DFT results

When cubic Hf3Rh (space group Fm-3m, No. 225) (fixed Nb3Rh cell) is calculated with BEEF-vdW, the lowest ω_opt(Γ) (< 0 if imaginary) is 143.2 1/cm.